r²SCAN with semicore states predicts that an O atom (bonded to 1 In, 1 Ga and 2 Zn at 1.84 to 2.20 Å) in a-InGaZnO4 cooled at a rate of 3 × 10¹² K/s (defect-free, quenched sample 5) (remark: such values missed their lab check; a learned potential made the glass) has a ¹⁷O QCC (C_Q) of -2.16 MHz.